compound & symmetry & case & functional & result \\
\hline
CsNbTeO6 & Ima2 & - & HSE06 & total magnetic moment per atom 0.00 μB/atom \\
Li9W11N20 & C2/m & - & r2SCAN & shear modulus μ 135 GPa; E 333 GPa \\
CaHf2N3 & Fddd & (103)-oriented surface & r2SCAN & γ_surf 1.29 J m⁻² \\
BeAl4SbAs3Te & Cm & - & r2SCAN & shear modulus μ 41 GPa; E 102 GPa \\
LiIn2AsSe2 & I-4m2 & - & HSE06 & theoretical band gap Eg 1.46 eV \\
Mn8TaSi7N16 & I-4 & - & r2SCAN & cell volume per atom 10.8 Å³ per atom \\
La5Si2HI & I4/mcm & - & PBEsol & heat of formation -0.69 eV/atom \\
BaAc7Sb5Te2Se & P4/mmm & - & r2SCAN+rVV10 & compression modulus 53 GPa \\
Y6Zr3N8F2 & R-3m & - & r2SCAN+rVV10, from the elastic constants & polycrystalline P-wave velocity VP 6.71 km s⁻¹; polycrystalline shear wave velocity vs 4.06 km s⁻¹; elastic Debye temperature 554 K \\
ScGa2O2 & R-3m & - & r2SCAN & total magnetic moment per atom 0.00 μB/atom \\
Sc4Ti4WRu6Ir & Fm-3m & (100)-oriented surface & PBEsol & γ_surf 2.49 J m⁻² \\
Cd5ZnO6 & C2/m & - & r2SCAN & crystallographic density Dx 8.02 g cm⁻³; E_hull (compound itself excluded from the hull) 43 meV/atom; cohesive energy 3.27 eV/atom \\
KBa12Ir4 & Im-3 & - & r2SCAN+rVV10 & total magnetic moment per atom 0.12 μB/atom \\
AgPbZn2(AsO4)3 & C2/c & - & r2SCAN & shear modulus μ 31 GPa; E 84 GPa \\
Hf12N13 & I4/m & (001)-oriented surface & r2SCAN & γ_surf 1.66 J m⁻² \\
Cs3Sc8S12 & P2/m & - & r2SCAN+rVV10 & heat of formation -2.10 eV/atom \\